First-principles data

Calculations on ordered IrCoSi0.5Ge0.5 (space group P4mm, #99) (1/1 superlattice) with r2SCAN meta-GGA yield a heat of formation of -0.22 eV/atom.
With r2SCAN meta-GGA, we obtain for B4Ir3Pu2Rh3 (space group P6/mmm, #191) (1/1 superlattice) (remark: doubtful: it includes the strain energy of another functional's geometry) a heat of formation of -0.71 eV/atom.
Calculations on MoNi3 (space group Pm-3m, #221) with rev-vdW-DF2 (remark: doubtful: it includes the strain energy of another functional's geometry) yield a heat of formation of 0.09 eV/atom.
With PET-OMAD-S (machine-learned potential), we obtain for AlReSi (space group P4/nmm, #129) a heat of formation of -0.51 eV/atom.
With PET-MAD-S 1.6 (machine-learned potential), we obtain for CsAlAsH (space group P3m1) a heat of formation of -0.56 eV/atom.
With RPA@r2SCAN, we obtain for ZnCN2 (zinc carbodiimide) (space group R-3m, #166) a heat of formation of -0.01 eV/atom.
Calculations on B2 AlPt (space group Pm-3m, #221) with RPA@r2SCAN yield a heat of formation of -0.96 eV/atom. As measured, AlPt (P213) has a formation enthalpy of -47.95 kcal/mol (298 K).
With r2SCAN meta-GGA, we obtain for Ag4AuPt (space group P-3m1, #164) (4/4 superlattice) a heat of formation of -0.04 eV/atom.
Calculations on CaO3SrV (space group P2/c, #13) (2/2 superlattice) with r2SCAN meta-GGA (remark: not the ground state) yield a heat of formation of -2.72 eV/atom.
Calculations on B2 MnNi (space group Pm-3m, #221) with PET-OMat-S (machine-learned potential) yield a heat of formation of -0.07 eV/atom.
With revTPSS, we obtain for YS2 (space group Immm) a heat of formation of -1.83 eV/atom.
Calculations on ordered MnCo2Si0.5Ge0.5 (space group P4/mmm, #123) (1/1 superlattice) with DFT (PBEsol) yield a heat of formation of -0.38 eV/atom.
Calculations on ordered Hf0.5Zr0.5C (space group P6_3/mmc, #194) with DFT (PBEsol) yield a heat of formation of -0.89 eV/atom.
Calculations on BaSrNi2Zn2Ge4 (space group C222) with HSE06 hybrid DFT yield a heat of formation of -0.39 eV/atom.
With r2SCAN meta-GGA, we obtain for Al2GaHfTiW (space group Cm, #8) (1/1 superlattice) a heat of formation of -0.35 eV/atom.
Calculations on CdAs2 (space group I4122) with PET-MAD-S 1.6+D3(BJ) (machine-learned potential) yield a heat of formation of -0.13 eV/atom. When it is measured, the formation enthalpy is -4.2 kcal/mol (298 K).